formula & space group & method & calculated bandgap energy [eV] \\
\hline
Mg2ZnO3 & P-3m1 & DFT-HSE06 & 5.0 \\